Calculated properties

lanthanum iodide [Cmcm] | r2SCAN+rVV10 | hole effective mass along the c axis: 0.31 m_e | hole effective mass along [010]: 1.7 m_e | hole effective mass along the a axis: 1.9 m_e
PaWO<sub>4</sub> [I-4m2] | r2SCAN+U | in-plane (ab) hole effective mass: 2.2 m_e | hole effective mass along the c axis: 38 m_e
Ce<sub>3</sub>FeInS<sub>7</sub> [P6<sub>3</sub>] | r²SCAN | hole effective mass along the c axis: 45 m_e
BiAlSe<sub>3</sub> [Ama2] | r2SCAN+rVV10 | hole effective mass along the a axis: 0.55 m_e | hole effective mass along [010]: 2.1 m_e | hole effective mass along the c axis: 2.7 m_e